[r²SCAN] Sr3LaNb3O12 (space group R3), absolute temperature 300 K: cubic force at classical thermal amplitudes (% of harmonic) = 14, percent 4-phonon contribution to τ⁻¹ of heat-carrying phonons = 11, Wigner coherence term as a percentage of total κL = 28
[r²SCAN] lanthanum oxyselenide (space group P-3m1), absolute temperature 600 K: frequency at 50% cumulative lattice thermal conductivity = 69 cm^-1, frequency at 90% cumulative lattice thermal conductivity = 120 cm^-1
[r2SCAN+SOC] CaGaTaO5 (space group C2/c), electrons: Seebeck coefficient S at T = 900 K and doping concentration 1e+18 cm⁻³ = -696 uV/K, Seebeck coefficient S at T = 900 K and doping concentration 1e+19 cm⁻³ = -498 uV/K, Seebeck coefficient S at T = 900 K and doping concentration 1e+20 cm⁻³ = -308 uV/K, Seebeck coefficient S at T = 900 K and doping concentration 1e+21 cm⁻³ = -158 uV/K
[r²SCAN] MgCuP (space group Pnma), absolute temperature 300 K: cubic force at classical thermal amplitudes (% of harmonic) = 21, percent 4-phonon contribution to τ⁻¹ of heat-carrying phonons = 10, Wigner coherence term as a percentage of total κL = 11
[HSE06+SOC] InSbS (space group C2/m), p-type carriers: Seebeck coefficient S at T = 900 K and doping concentration 1e+18 cm⁻³ = 620 uV/K, Seebeck coefficient S at T = 900 K and doping concentration 1e+19 cm⁻³ = 422 uV/K, Seebeck coefficient S at T = 900 K and doping concentration 1e+20 cm⁻³ = 231 uV/K, Seebeck coefficient S at T = 900 K and doping concentration 1e+21 cm⁻³ = 86 uV/K
[r²SCAN] Cu2MgO4 (space group I41/a), at 300 K: frequency at 50% cumulative lattice thermal conductivity = 78 cm^-1, frequency at 90% cumulative lattice thermal conductivity = 227 cm^-1
[r2SCAN+SOC] Au3P11 (space group Cm) (remark: The undoped crystal's own electrons and holes change the coefficient by 10 μV/K or more up to 10¹⁸ per cm³ at 900 K, and the second set's often at heavier doping and lower temperature too. Those values hang on the gap, and on giving electrons and holes the same relaxation time. r2SCAN usually makes a gap too narrow. HSE06 gives these bands a gap of 1.06 eV): intrinsic Seebeck coefficient at 600 K with DOS scattering = 542 uV/K, intrinsic Seebeck coefficient at 900 K with DOS scattering = 371 uV/K
[r²SCAN] NaBaPdH3 (space group P63/mmc): averaged Na self-IFC = 40 N/m, averaged Ba self-IFC = 62 N/m, averaged Pd self-IFC = 103 N/m, averaged H self-IFC = 50 N/m
[r2SCAN+SOC] Ca3GeN3 (space group R-3), p-type carriers (remark: The undoped crystal's own electrons and holes change the coefficient by 10 μV/K or more up to 10¹⁸ per cm³ at 600 K and up to 10¹⁹ at 900 K, and the second set's often at heavier doping and lower temperature too. Those values, of which some even have their sign reversed, hang on the gap, and on giving electrons and holes the same relaxation time. r2SCAN usually makes a gap too narrow. HSE06 gives these bands a gap of 1.26 eV): Seebeck coefficient S at T = 600 K and doping concentration 1e+18 cm⁻³ = 697 uV/K, Seebeck coefficient S at T = 600 K and doping concentration 1e+19 cm⁻³ = 519 uV/K, Seebeck coefficient S at T = 600 K and doping concentration 1e+20 cm⁻³ = 322 uV/K, Seebeck coefficient S at T = 600 K and doping concentration 1e+21 cm⁻³ = 134 uV/K
[r2SCAN and r2SCAN+rVV10] Sr2B2S5 (space group P1): highest linear electro-optical (Pockels) coefficient = 3.37 pm/V, largest EO figure of merit n³r = 30.7 pm/V, largest electro-optic n³r normalised to the permittivity along the field = 3.75 pm/V
[HSE06+SOC] Zr(PO4)F (space group C2/c), p-type carriers (remark: The holes are so heavy that they may hop rather than move in bands, which the calculation assumes): Seebeck coefficient S at T = 600 K and doping concentration 1e+18 cm⁻³ = 836 uV/K, Seebeck coefficient S at T = 600 K and doping concentration 1e+19 cm⁻³ = 638 uV/K, Seebeck coefficient S at T = 600 K and doping concentration 1e+20 cm⁻³ = 439 uV/K, Seebeck coefficient S at T = 600 K and doping concentration 1e+21 cm⁻³ = 241 uV/K
[r2SCAN+rVV10] RbTaCl6 (space group C2/c) (remark: without LO-TO splitting): highest phonon wavenumber at q = 0 (without LO–TO splitting) = 381 cm^-1
[HSE06+SOC] Ba3SnP3 (space group P2_1/c), p-type carriers: highest power factor normalised by the relaxation time at room temperature = 7.8 ×10¹⁰ W/(m K² s), highest power factor normalised by the relaxation time at 600 K = 17 ×10¹⁰ W/(m K² s), highest power factor normalised by the relaxation time at 900 K = 22 ×10¹⁰ W/(m K² s)
[r²SCAN] Ba2RuIrO6 (space group R-3m) (remark: has imaginary modes; without LO-TO splitting): highest phonon wavenumber at q = 0 (without LO–TO splitting) = 694 cm^-1
[r²SCAN] lithium zinc phosphide (space group F-43m): frequency of the most intense IR-active phonon = 377 cm^-1, absolute infrared intensity of the most intense band = 812 km/mol, total infrared absorption intensity = 1311 km/mol, max. polar LO freq. = 427 cm^-1
[r2SCAN and HSE06] MnGa2SeS3 (space group P1) (remark: signs depend on the cell's orientation): piezoelectric stress coefficient e11 = -0.02 C/m², piezoelectric stress coefficient e12 = 0.00 C/m², piezoelectric stress coefficient e13 = -0.01 C/m², piezoelectric stress coefficient e14 = 0.08 C/m², piezoelectric stress coefficient e15 = 0.01 C/m², piezoelectric stress coefficient e16 = 0.00 C/m²